DFT results

the intermediate in the aqueous cleavage of the B-O bond of [BF(OH)2-OH]⁻ by HF, 3 further explicit waters, etchant at 1 mol/L, dissociative path; at this point: with the bond broken and nothing in its place by ωB97M-V/SMD//B3LYP-D4 -> partial charge on the central B from IAO population analysis 1.05 e, leaving O atom charge (IAO) -0.87 e
second transition state in the aqueous cleavage of the B-F bond of [B(OH)3-F]⁻ by water (helped by HF), 3 further explicit waters, etchant at 1 mol/L, dissociative path; at this point: 2 H transfers by ωB97M-V/SMD//B3LYP-D4 -> partial charge on the central B from IAO population analysis 0.96 e, leaving F atom charge (IAO) -0.70 e
second transition state in the aqueous cleavage of the B-O bond of [B(OH)3-OSiH3]⁻ (a cluster model of borosilicate glass) by HF2⁻, 3 further explicit waters, etchant at 1 mol/L, dissociative path; at this point: B-F forms by ωB97M-V/SMD//B3LYP-D4 (remark: continuum solvation is poor at so high a charge) -> partial charge on the central B from IAO population analysis 0.91 e, leaving O atom charge (IAO) -0.94 e, Wiberg bond index of the forming B–F bond 0.28
second transition state in the aqueous cleavage of the B-O bond of [BF(OH)2-OH]⁻ by HF, 3 further explicit waters, etchant at 1 mol/L, dissociative path; at this point: B-F forms by ωB97M-V/SMD//B3LYP-D4 -> partial charge on the central B from IAO population analysis 1.00 e, leaving O atom charge (IAO) -0.81 e, Wiberg bond index of the forming B–F bond 0.18
second transition state in the aqueous cleavage of the B-O bond of [B(OH)2F-OSiH3]⁻ (a cluster model of borosilicate glass) by water, 3 further explicit waters, in pure water, dissociative path; at this point: B-O forms by ωB97M-V/SMD//B3LYP-D4 -> partial charge on the central B from IAO population analysis 0.98 e, leaving O atom charge (IAO) -1.04 e, Wiberg bond index of the forming B–O bond 0.29
second transition state in the aqueous cleavage of the B-O bond of [B(OH)2F-OSiH3]⁻ (a cluster model of borosilicate glass) by acid hydrolysis with H3O⁺, 3 further explicit waters, etchant at 1 mol/L, dissociative path; at this point: B-O forms by ωB97M-V/SMD//B3LYP-D4 -> partial charge on the central B from IAO population analysis 1.00 e, leaving O atom charge (IAO) -0.90 e, Wiberg bond index of the forming B–O bond 0.24